First-principles data

FeNi (I41/amd, #141); r2SCAN; reflectivity at 450 nm 58 %; reflectivity at 550 nm 65 %; reflectivity at 633 nm 64 %; reflectivity at 650 nm 63 %
RhPt4In (C2/m, #12); r2SCAN; reflectivity at 450 nm 63 %; reflectivity at 550 nm 67 %; reflectivity at 633 nm 69 %; reflectivity at 650 nm 69 %
Y4Ge2C (Cmce, #64); r2SCAN; reflectivity at 450 nm 38 %; reflectivity at 550 nm 43 %; reflectivity at 633 nm 42 %; reflectivity at 650 nm 42 %
Sc5TiNi6 (Immm, #71); r2SCAN; reflectivity at 450 nm 39 %; reflectivity at 550 nm 35 %; reflectivity at 633 nm 41 %; reflectivity at 650 nm 42 %
V2Cr3 (I4/mmm, #139); r2SCAN; reflectivity at 450 nm 56 %; reflectivity at 550 nm 56 %; reflectivity at 633 nm 53 %; reflectivity at 650 nm 52 %
ScHf6Zr (Amm2, #38); r2SCAN; reflectivity at 450 nm 55 %; reflectivity at 550 nm 58 %; reflectivity at 633 nm 52 %; reflectivity at 650 nm 52 %
In3Ga2Sn2 (C2/m, #12); r2SCAN; reflectivity at 450 nm 84 %; reflectivity at 550 nm 84 %; reflectivity at 633 nm 83 %; reflectivity at 650 nm 83 %
Y6SbAs3P2 (C2/m, #12); r2SCAN; reflectivity at 450 nm 35 %; reflectivity at 550 nm 35 %; reflectivity at 633 nm 37 %; reflectivity at 650 nm 37 %
Ba2Cu3AgSb4 (P-4m2, #115); r2SCAN+rVV10; reflectivity at 450 nm 47 %; reflectivity at 550 nm 39 %; reflectivity at 633 nm 34 %; reflectivity at 650 nm 33 %
Ga2BiAs (R3m, #160); r2SCAN+rVV10; reflectivity at 450 nm 41 %; reflectivity at 550 nm 40 %; reflectivity at 633 nm 41 %; reflectivity at 650 nm 42 %
Hf4Ru7Si6 (Im-3m, #229); r2SCAN; reflectivity at 450 nm 54 %; reflectivity at 550 nm 58 %; reflectivity at 633 nm 49 %; reflectivity at 650 nm 49 %
SrAg3Ni4O12 (Im-3, #204); r2SCAN+U; reflectivity at 450 nm 33 %; reflectivity at 550 nm 32 %; reflectivity at 633 nm 28 %; reflectivity at 650 nm 27 %
Hf5Sb (C2/m); r2SCAN; reflectivity at 450 nm 50 %; reflectivity at 550 nm 50 %; reflectivity at 633 nm 54 %; reflectivity at 650 nm 54 %
La3Ir2Si4 (C2/m, #12); r2SCAN; reflectivity at 450 nm 43 %; reflectivity at 550 nm 48 %; reflectivity at 633 nm 50 %; reflectivity at 650 nm 49 %
Ba4RhCu2Zn (P-6m2); r2SCAN+rVV10; reflectivity at 450 nm 49 %; reflectivity at 550 nm 47 %; reflectivity at 633 nm 55 %; reflectivity at 650 nm 56 %
SrNi3Rh4O12 (Im-3); r2SCAN+U; reflectivity at 450 nm 30 %; reflectivity at 550 nm 31 %; reflectivity at 633 nm 30 %; reflectivity at 650 nm 30 %